## rhombohedral SnGe3Si10 (R3m, No. 160), C_{Si} center (site 7 of 10), sublattice concentration 1/30
r2SCAN+SOC results
remark: doubtful: it includes the strain energy of another functional's geometry
ΔE_sub: 1.73 eV

## tetragonal RhPt2 (I4/mmm, No. 139), Pd_{Rh} center, sublattice concentration 1/9
SevenNet-0 (machine-learned potential) results
ΔE_sub: -0.07 eV